Computed values

Within r²SCAN+rVV10, a surface O atom (bonded to Si, and to Si of the adsorbate; 0.3 Å below the adsorbate-free surface's top heavy atom) beside the adsorbed product of the step O-H* + Si(nPr)Cl3 → O-Si(nPr)Cl2* + HCl on (101) face of alpha-cristobalite SiO2 carrying 4.9 hydroxyls per square nanometre as single silanols (surface concentration Γ = 0.61 nm⁻²) (remark: the product may have lower forms) is found to have a d(O–Si) of 1.62 Å and a substrate–adsorbate bond distance d(O–Si) of 1.62 Å.